First-principles data

Q: What does r2SCAN give for Nb4GaSb2 (101) (I4/mcm) (4.5 Å film)?
A: The work function Φ is 4.46 eV.

Task: estimate the LDA (VWN) result for Si_Al in L21 MnCu2Al (25% Si).
Answer: net spin magnetisation per cell 13.75 μB and maximum atom-resolved spin moment 3.286 μB

Q: What does r2SCAN give for Pb substituting for Sn (site 5 of 5) in Sn5Ge8C (Cm) (1 in 15)?
A: The ΔE_sub is 0.56 eV.

Task: estimate the PBEsol+DMFT result for the (001) surface of NbV2Ga2 (C2/m) (14.5 Å film).
Answer: max. long-lived d moment (PM state) 1.315 μB, max. d-shell μ_inst 2.332 μB and quasiparticle mass enhancement factor m*/mb 1.736

Q: What does r2SCAN+SOC give for Sc_Nb in Ta2NbW5 (P-4m2) (1 in 4)?
A: The density of states within about 0.4 eV of the Fermi energy is 0.594 states/eV per atom.

Task: estimate the AM05 result for Sr2PdAg3Zn4 (P-4m2).
Answer: E_form -0.23 eV/atom

Task: estimate the HSE06 result for Au substituting for Cu in SrNiCuSi (P-6m2) (1 in 8).
Answer: density of states within about 0.4 eV of the Fermi energy 0.389 states/eV per atom

Task: estimate the r2SCAN+D3(BJ) result for LaZnPO (101) (P4/nmm) (10.9 Å film) (remark: doubtful: it includes the strain energy of another functional's geometry).
Answer: E_surf 1.10 J m⁻²

Task: estimate the r2SCAN+SOC result for PtB (10-10) (P-3m1) (8.0 Å film).
Answer: work function Φ 5.39 eV

Q: What does HSEsol give for Zr3Zn3N (Fd-3m)?
A: The density of states within about 0.4 eV of the Fermi energy is 0.514 states/eV per atom.

Q: What does PBEsol+DMFT give for PdGeS3 (Cmc2_1)?
A: The max. long-lived d moment (PM state) is 0.000 μB and the max. d-shell μ_inst is 0.839 μB.

Q: What does r2SCAN give for V2NbTa2C5 (110) (I4/mmm) (6.5 Å film)?
A: The E_surf is 1.45 J m⁻².

Q: What does HISS+SOC give for Cs2AgCuBr6 (100) (I4/mmm) (7.4 Å film)?
A: The calculated Eg^dir is 1.675 eV.

Task: estimate the HSE06 result for the (110) surface of ZrTi2C3 (I4/mmm) (8.9 Å film) (remark: doubtful: it includes the strain energy of another functional's geometry).
Answer: E_surf 1.63 J m⁻²

Task: estimate the HSE12s result for ZrScCo4Al2 (P4/mmm).
Answer: magnetization M 0.67 μB/atom

Task: estimate the HSE06 result for neutral v_Te (site 5 of 5) in MgZn5SeTe5 (P3m1) (36-atom cell, from the pure elements) (remark: doubtful: it includes the strain energy of another functional's geometry).
Answer: E_form 3.43 eV

Q: What does r2SCAN give for LaCoNiP2 (100) (I-4m2) (5.7 Å film)?
A: The average nearest-neighbor distance ⟨dNN⟩ is 2.314 Å, the separation of the film's two opposite outermost atomic planes is 4.296 Å and the shortest interatomic distance is 2.099 Å.

Task: estimate the PET-OMat-S (machine-learned potential) result for ordered PbCd3Se2Te0.5S1.5 (Fmm2) (remark: doubtful: the cell and its end members may not have kept one structure).
Answer: formation energy referenced to the Pmm2 phases of PbCd3Se2Te2 and PbCd3Se2S2 1.308 meV per atom

Task: estimate the HSE06 result for CaYIr2Ga (100) (Imm2) (10.1 Å film).
Answer: calculated band gap 0.00 eV

Q: What does vdW-DF2 give for a nanosheet of ordered Ga0.5Al0.5Se (remark: doubtful)?
A: The VBM depth below vacuum is 5.50 eV.

Task: estimate the HSE06 result for neutral v_Ir in Cs2IrOCl5 (Cmcm) (36-atom cell, from the pure elements) (remark: doubtful: it includes the strain energy of another functional's geometry).
Answer: E_form 6.54 eV

Task: estimate the r2SCAN+rVV10 result for Pt substituting for Ru in RuIr2Co (I-4m2) (12.5% Pt).
Answer: spin polarization around the Fermi energy -6.20 %, net spin magnetisation per cell 20.47 μB and maximum atom-resolved spin moment 1.971 μB

Task: estimate the LDA result for As_S (site 3 of 4) in TaSn3S8 (C2/m) (1 in 24).
Answer: density of states within about 0.4 eV of the Fermi energy 0.193 states/eV per atom

Task: estimate the r2SCAN result for ordered Sn0.5Si0.5C2N4 (P-43m).
Answer: median of the energy distribution of optical transitions 6.992 eV